Ge1 Pt1 (space group P6₃/mmc) was studied in GGA-PBE, where its D_calc equals 12.60 g/cm3, its average nearest-neighbor distance ⟨dNN⟩ equals 2.617 Å, its unit cell dimension a equals 3.878 Å, its lattice parameter c equals 5.418 Å and its minimum pair distance r_min around Pt sites equals 2.617 Å.
Within GGA-PBEsol, Fe1 Nb1 O6 Pb2 (space group P4/mmm) (+1.5% biaxial strain in the (100) plane) is found to have a D_calc of 8.675 g/cm3, an average nearest-neighbor distance ⟨dNN⟩ of 2.106 Å, a minimum distance from O to its nearest neighbors of 1.959 Å and an out-of-plane strain ε⊥ for the (100) orientation of -0.909 %. Experimentally, unstrained PbNb0.5Fe0.5O3 (alloy, rhombohedral perovskite, R3m) has a density of 8.47 g/cm³ (ceramic, 298 K, X-ray density, X-ray diffraction).